Simulation summary

Calculations on the reaction [C2H5O]* + MoF6 → F* + [C2H5O]MoF5* at a full inhibitor layer of ethanol (bound by EtOH → C2H5O* + ½ H2; 6.7 per nm²), less one molecule per cell, on clean W(110) surface (10 Pa gas pressure, 1.48 nm² cell) with transition-state theory on optB88-vdW//r2SCAN+rVV10 (remark: not checked against measurements; each molecule is taken to wait as the bound ion; from a constrained structure, not a true saddle; other bonds change too; the adsorbed precursor is ionized, so this holds only at about one per cell; the reference layer relaxed to a lower form; the top is only an upper limit; the top may be a constrained point on the way into the layer; with estimated vibrations) yield a Arrhenius activation energy of the reaction from the adsorbed state (400 °C) of 1.08 eV and a log10 of the rate constant of the reaction from the adsorbed state in s⁻¹ (400 °C) of 4.2.

With transition-state theory on optB88-vdW//r2SCAN+rVV10, we obtain for the reaction MoCl5 → MoCl4* + Cl* at a full inhibitor layer of acetic acid (bound by AcOH → C2H3O2* + ½ H2; 6.7 per nm²), less one molecule per cell, on clean Cu(111) surface (10 Pa gas pressure, 1.48 nm² cell) (remark: not checked against measurements; from a constrained structure, not a true saddle; the adsorbed precursor is ionized, so this holds only at about one per cell; the inhibitors move aside, over an unknown barrier; the top may be a constrained point on the way into the layer; with estimated vibrations) a Arrhenius activation energy of the reaction from the adsorbed state (400 °C) of 0.20 eV.